Computed values

According to r2SCAN meta-GGA, anti-ThCr2Si2-type Gd2BiO2 (biaxially strained by +2% in the (001) plane, cell otherwise fixed) has a density of states within about 0.2 eV of the Fermi level of 0.133 states/eV per atom, a spin polarisation near the Fermi level of -3.22 %, a largest spin moment on one atom of 6.921 μB, an energy relative to the unstrained cell of 10.10 meV/atom and a mean in-plane stress, positive in tension of 3.714 GPa.